K10N3Br (space group P-6m2) by PW91 → ΔHf -0.02 eV/atom
ZrSn3S8, isolated sheet, biaxial in-plane strain ε = +2.4% by PBE → CBM effective mass 0.39 m_e
InSbS3, isolated sheet by PBE → calculated lowest direct bandgap 1.487 eV
monoclinic Na2Be2O3 (space group P2_1/c, monoclinic), strained +2.25% in shear between [001] and [010] by PBEsol → lowest optical phonon frequency at Γ (imaginary shown as negative) 99.69 cm-1
Ti4IrCu3 (space group P4/mmm) by PBEsol → near-Fermi-level density of states (DOS, window half-width ≈ 0.2 eV) 1.178 states/eV per atom
Ga2BiSb3Te9, isolated sheet, in the InGa2Sb3Te9 lattice by LDA (remark: doubtful) → VBM depth below vacuum 5.12 eV
orthorhombic FeCoPtNi (space group Pmmm, orthorhombic), -0.75% (001) biaxial strain by WC → near-Fermi-level density of states (DOS, window half-width ≈ 0.2 eV) 0.703 states/eV per atom, mean Fermi velocity ⟨vF⟩ 3.475 10⁵ m/s, near-EF spin polarization -47.45 %, maximum spin magnetic moment on a single atom 2.912 μB
MnSn2 (space group I4/mcm) by PBE → a-axis lattice constant 6.619 angstrom, unit-cell parameter c 5.401 angstrom, calculated density 8.207 g/cm3, nearest-neighbor distance averaged over all atoms 2.778 angstrom, shortest Sn–X distance (X in the first shell) 2.818 angstrom, distance from Sn to its farthest first-shell neighbor 3.497 angstrom [observed: a = 6.66 Å (tI12)]
Be2LaN2Cl (space group P-6m2) by PBE (remark: without LO-TO splitting) → highest-frequency Γ mode without LO–TO splitting 784 cm-1
rhombohedral Sb2Te3 (space group R-3m, rhombohedral) by PBE+D3(BJ) → C44 38.06 GPa, Poisson's ratio (Hill) 0.239
rhombohedral Hf2Ta3V2C7 (space group R3m, rhombohedral) by MACE-MPA-0 (machine-learned potential) → B0 316 GPa
tetragonal ordered In0.5Ga0.5N (space group P-4m2, tetragonal), biaxially strained by -3% in the (001) plane, cell otherwise fixed by SevenNet-0 (machine-learned potential) → lowest optical phonon frequency at Γ (imaginary shown as negative) 140.8 cm-1